Simulation summary

the reaction Ti(N(CH3)2)2Cl2(g) + 4 SiH4(g) → TiSi2(s) + 2 CH3NCH2(g) + 2 SiH3Cl(g) + 6 H2(g) was studied in r²SCAN+rVV10//rev-vdW-DF2 (remark: this method missed its lab check, putting depositions too far uphill), where its ΔE_rxn (electronic) equals 3.05 eV, its ΔrG at 200 °C, pi = 1 bar for every gas equals -0.28 eV, its ΔrG at 300 °C, pi = 1 bar for every gas equals -0.87 eV and its ΔrG at 400 °C, pi = 1 bar for every gas equals -1.48 eV.
the reaction AlH3(N(CH3)3)* → AlH3* + N(CH3)3* on Ir(111) precovered with 2.5 Me-amd per nm² (1.61 nm² cell, Me-amd: N,N'-dimethylacetamidinate) was studied in rev-vdW-DF2 (remark: this method missed its lab check on clean surfaces' barriers; it may split as it lands; the barrier may be too high, as the path starts above the reactants' lowest state), where its forward barrier Ea,fwd, referenced to the adsorbed reactant equals 1.46 eV.
Within LC-ωPBE + transition-state theory with a kT/h prefactor, the •Si≡Si3 defect near the SiO2/Si(001) interface in model 3 (0.8 Å into the Si from interface 2, total charge 0, reaction: Si• + H2O → Si-OH + H) (remark: one path at one site in one model; the bonds that change differ from those named; the released atom ends up bonded, not free; the products have a lower arrangement; not checked against measurements) is found to have a log10 kr (s⁻¹, ZPE-corrected, T = 125 °C) of 1.8 and a log10 kr (s⁻¹, ZPE-corrected, T = 400 °C) of 6.5.
The reaction AsH2C(CH3)3(g) → AsHC(CH3)3* + H* (dissociative adsorption; AsHC(CH3)3 goes to the Ge atom and H to the Sn atom) at the two atoms of one dimer (bare Ge and bare Sn) on otherwise H-covered Ge(001) with a (2×1) reconstruction (2.56 nm² cell) was studied in r²SCAN+rVV10, where its d(As–Ge) at the TS (bond formed) equals 2.45 angstrom, its d(H–Sn) at the TS (bond formed) equals 2.16 angstrom, its d(As–H) at the TS (bond cleaved) equals 1.72 angstrom and its lower bound on the imaginary frequency of the transition state equals 598 1/cm.
Within optB88-vdW on rev-vdW-DF2 geometries, an ordered monolayer of the carboxylic acid C13H26O2 (R-COOH → RCOO* + H*, R = dodecyl, H* on a surface anion) on adsorbate-free RuO2(110) (2.55 molecules per nm², 1 per cell) (remark: this kind of calculation missed its lab check; r2SCAN+rVV10's magnetism here may be an artefact; such changes were mostly too negative; noisy by about 0.05 eV; without spin, though the layer may be magnetic) is found to have a Φ_coated − Φ_uncoated of -0.93 eV.
Within r2SCAN meta-GGA, F-43m InSb containing 4.5×10²⁰ cm⁻³ of Ga_In defects (3.12% of In sites) (periodic array of neutral dopants, at the undoped r2SCAN+rVV10 lattice, site symmetry -43m) (remark: not checked against measurements) is found to have an average bond length around Ga of 2.684 angstrom, a distance of Ga from the ideal lattice position of 0.00 angstrom and an average nearest-neighbor distance of the replaced atom in the undoped crystal of 2.824 angstrom.
Within HSE06 hybrid DFT, substitutional Cl at the O site in amorphous In2O3 (mean over sites) (remark: a learned potential made the glass; not checked against measurements; the sites that gave a value needn't be typical; some of the neutral vacancies are shallow in r2SCAN, and may ionise in a larger cell) is found to have a Fermi level, counted upwards from the conduction band minimum, at which the ion takes two electrons and parts into a neutral O vacancy and a distant ion (charge +1) of 0.64 eV.
One impact of a neutral 25 eV Cl atom on F-Si(100)(2×1) with one Si-F bond on each dimer atom (incident along the normal, aimed at a point 0.1 Å from the highest Si atom, on a line that passes 0.59 Å from F 1.5 Å above the top and 0.10 Å from Si at the top, slab at 0 K, depths below the host's highest atom, negative above it) was studied in r²SCAN molecular dynamics (remark: one trajectory, not a mean), where its potential energy gained by the system at time 0.8 fs equals -0.12 eV, its potential energy gained by the system at time 6.2 fs equals -0.07 eV, its potential energy gained by the system at time 11.6 fs equals 0.66 eV, its potential energy gained by the system at time 17.3 fs equals 5.26 eV, its potential energy gained by the system at time 21 fs equals 8.14 eV and its potential energy gained by the system at time 25.3 fs equals 5.27 eV.
Within HSE06 hybrid DFT, the Nb-H pair (Nb_Hf–H_i) in monoclinic hafnia (P21/c) (net spin 1 μB at charge +1 and 0 μB at charge 0, in a metastable form at charge +1) (remark: a lower electronic state was found; such energies were too low in their lab check) is found to have a vertical excitation energy from the defect level to the CBM, initial charge state 0 of 5.02 eV.
Within ωB97M-V/SMD//B3LYP-D4, the second intermediate in the aqueous oxidation of the Si-Si bond of SiH2(NH2)-SiH3 (a cluster model of silicon-rich nitride) by HO2⁻ (3 further explicit waters, etchant at 1 mol/L, multistep oxidation; at this point: adduct) is found to have a Wiberg index of the scissile Si–Si bond to the leaving group of 0.89, an intrinsic atomic orbital (IAO) charge on the Si center of 0.89 e, a net atomic charge of the leaving Si from IAO population analysis of 0.27 e and a Wiberg bond index of the newly formed Si–O bond of 0.41.
The band of the N-H stretch of weakly hydrogen-bonded NH bonded to three Al (one mode per cell) at the reacting site before the step O-H* + HfCl4 → O-HfCl3* + HCl on (OH + H)/AlN(10-10) at full coverage (one OH atop each surface Al, one H atop each surface N) (0.9 nm² cell) was studied in r²SCAN+rVV10, where its wave number (harmonic) equals 3338 1/cm and its ω_harm (D in place of H) equals 2437 1/cm.
Within r²SCAN+rVV10//rev-vdW-DF2, Al(N(CH3)2)2Cl adsorbed on Al/Cu-terminated η2-CuAl(001) (axes b < c < a) (remark: the same calculation in rev-vdW-DF2 missed its lab check) is found to have an adsorption energy, with more negative values meaning stronger binding of -3.37 eV and a formation energy relative to Al(s), CH4(g), NH3(g), HCl(g) and H2(g) of -0.73 eV.